Calculations on the reaction Si-H + HBr → Si-Br + H2 of one molecule with one Si-H bond in a-SiC:H with 42 at.% H (modeled as Si40C44H60) (at one 1.48 Å bond picked as typical, with the attacked Si bonded to 1 H and 3 C, and the leaving H to 1 Si, at the transition state) with r2SCAN+rVV10 (remark: the glass is a bond-switching model) yield a net charge on the attacked Si by Bader partitioning of 2.68 e, a QTAIM charge of the leaving H atom of -0.25 e, a q_Bader(Br of the molecule) of -0.57 e and a Bader charge on the transferred H atom of 0.10 e. Calculations on S on the C site neighboring vanadium on the Si site in 4H-silicon carbide (4H polytype, charge 0, spin 3/2, on the quasi-cubic site of C and the quasi-cubic site of Si, about Cs symmetry, nucleus: V with 4 C at 2.02 to 2.49 Å and 1 S at 2.30 Å, part of the defect and with the most spin) with DD-PBE0 on HSE06 geometries (remark: not checked against measurements; the sign means little, as η is near 1) yield an eQV_zz/h (⁵¹V) of 7.36 MHz.